Calculated properties

DFT-r2SCAN gives Au₄Mg₄Ba₅ (No. 87) a mean atoms-in-molecules (AIM) basin volume for Ba of 32.7 Å^3, a mean atoms-in-molecules (AIM) basin volume for Mg of 12.3 Å^3 and a mean atoms-in-molecules (AIM) basin volume for Au of 46.8 Å^3.
r2SCAN+rVV10 predicts that SnLiSbCl₆ (No. 149) has a mean atoms-in-molecules (AIM) basin volume for Li of 3.7 Å^3, a mean atoms-in-molecules (AIM) basin volume for Sn of 22.3 Å^3, a mean atoms-in-molecules (AIM) basin volume for Sb of 18.5 Å^3 and a mean atoms-in-molecules (AIM) basin volume for Cl of 31.5 Å^3.
DFT-r2SCAN gives Sn₃GaIr₄Sr₂ (No. 115) a mean atoms-in-molecules (AIM) basin volume for Sr of 18.2 Å^3, a mean atoms-in-molecules (AIM) basin volume for Ir of 26.0 Å^3, a mean atoms-in-molecules (AIM) basin volume for Ga of 15.5 Å^3 and a mean atoms-in-molecules (AIM) basin volume for Sn of 19.7 Å^3.
DFT-r2SCAN predicts that Zr5Si4 (P63/mcm) has a mean atoms-in-molecules (AIM) basin volume for Zr of 15.1 Å^3 and a mean atoms-in-molecules (AIM) basin volume for Si of 22.5 Å^3.
DFT-r2SCAN gives Pd9Ag2Au (P4/mmm) a mean atoms-in-molecules (AIM) basin volume for Pd of 15.4 Å^3, a mean atoms-in-molecules (AIM) basin volume for Ag of 14.8 Å^3 and a mean atoms-in-molecules (AIM) basin volume for Au of 17.1 Å^3.
r2SCAN+rVV10 predicts that C₁₅H₁₃Cl₂N₃O₅ (No. 9) has a mean atoms-in-molecules (AIM) basin volume for C of 8.5 Å^3, a mean atoms-in-molecules (AIM) basin volume for H of 5.8 Å^3, a mean atoms-in-molecules (AIM) basin volume for O of 16.3 Å^3, a mean atoms-in-molecules (AIM) basin volume for N of 9.9 Å^3 and a mean atoms-in-molecules (AIM) basin volume for Cl of 29.7 Å^3.
DFT-r2SCAN predicts that UBa₂Li₂O₆ (No. 166) has a mean atoms-in-molecules (AIM) basin volume for Li of 3.1 Å^3, a mean atoms-in-molecules (AIM) basin volume for Ba of 24.5 Å^3, a mean atoms-in-molecules (AIM) basin volume for U of 13.8 Å^3 and a mean atoms-in-molecules (AIM) basin volume for O of 15.9 Å^3.
r2SCAN+rVV10 gives BiSbS₃ (No. 62) a mean atoms-in-molecules (AIM) basin volume for Bi of 23.1 Å^3, a mean atoms-in-molecules (AIM) basin volume for Sb of 22.7 Å^3 and a mean atoms-in-molecules (AIM) basin volume for S of 29.1 Å^3.
DFT-r2SCAN gives Sr3PdAu2 (Cmmm) a mean atoms-in-molecules (AIM) basin volume for Sr of 19.3 Å^3, a mean atoms-in-molecules (AIM) basin volume for Pd of 33.2 Å^3 and a mean atoms-in-molecules (AIM) basin volume for Au of 35.0 Å^3.
DFT-r2SCAN gives IrMo₃Ti₄ (No. 47) a mean atoms-in-molecules (AIM) basin volume for Ti of 9.9 Å^3, a mean atoms-in-molecules (AIM) basin volume for Mo of 20.2 Å^3 and a mean atoms-in-molecules (AIM) basin volume for Ir of 22.9 Å^3.
DFT-r2SCAN predicts that InCo₄Ti (No. 216) has a mean atoms-in-molecules (AIM) basin volume for Ti of 10.5 Å^3, a mean atoms-in-molecules (AIM) basin volume for Co of 12.9 Å^3 and a mean atoms-in-molecules (AIM) basin volume for In of 16.8 Å^3.
r2SCAN+rVV10 gives NpMg₂Rb₃Se₆ (No. 12) a mean atoms-in-molecules (AIM) basin volume for Rb of 27.5 Å^3, a mean atoms-in-molecules (AIM) basin volume for Mg of 6.4 Å^3, a mean atoms-in-molecules (AIM) basin volume for Np of 19.5 Å^3 and a mean atoms-in-molecules (AIM) basin volume for Se of 37.1 Å^3.
r2SCAN+rVV10 gives TaNi2TeSe2 (P21/m) a mean atoms-in-molecules (AIM) basin volume for Ni of 12.1 Å^3, a mean atoms-in-molecules (AIM) basin volume for Ta of 13.6 Å^3, a mean atoms-in-molecules (AIM) basin volume for Te of 30.4 Å^3 and a mean atoms-in-molecules (AIM) basin volume for Se of 29.0 Å^3.
DFT-r2SCAN gives Rh₂Ca₅Sb (No. 140) a mean atoms-in-molecules (AIM) basin volume for Ca of 16.5 Å^3, a mean atoms-in-molecules (AIM) basin volume for Rh of 37.8 Å^3 and a mean atoms-in-molecules (AIM) basin volume for Sb of 57.5 Å^3.
DFT-r2SCAN predicts that Ba2RuPtGa6 (R-3m) has a mean atoms-in-molecules (AIM) basin volume for Ba of 27.6 Å^3, a mean atoms-in-molecules (AIM) basin volume for Ru of 22.2 Å^3, a mean atoms-in-molecules (AIM) basin volume for Pt of 27.6 Å^3 and a mean atoms-in-molecules (AIM) basin volume for Ga of 19.7 Å^3.
r2SCAN+rVV10 predicts that Cs₂Si₂S₅ (No. 15) has a mean atoms-in-molecules (AIM) basin volume for Cs of 38.6 Å^3, a mean atoms-in-molecules (AIM) basin volume for Si of 5.8 Å^3 and a mean atoms-in-molecules (AIM) basin volume for S of 36.2 Å^3.